Calculated properties

the reaction MoO2Br2* + Si* → MoO2Br* + SiBr* on Si-terminated hexagonal MoSi2(10-11) was studied in optB88-vdW//rev-vdW-DF2 (remark: this method puts whole depositions too far uphill), where its reaction energy (each species adsorbed separately) equals -0.28 eV. Within harmonic transition-state theory on RPBE//rev-vdW-DF2, the surface reaction CoH(ads) → Co(ads) + H(ads) on Co(0001) (remark: the saddle is mainly another motion than the bond's breaking) is found to have a log10 of the forward rate constant in s⁻¹ (200 °C) of 12.5, a log10 of the forward rate constant in s⁻¹ (300 °C) of 12.6, a log10 of the forward rate constant in s⁻¹ (400 °C) of 12.7 and a log10 of the backward rate constant in s⁻¹ (300 °C, per site at unit coverages) of 10.2.